DFT results

We ran HSE06 on Ti2ON2 [C2/c] and found that its magnetization M is 0.0 μB/atom.

We ran PBE on Nb2As [P6_3/mmc] and found that its magnetization M is 0.0 μB/atom.

We ran r2SCAN on ScRhS3 [R-3] and found that its magnetization M is 0.0 μB/atom.

When Ba2MnTcO6 [R-3m] is calculated with r2SCAN+U, the magnetization M is 0.0 μB/atom.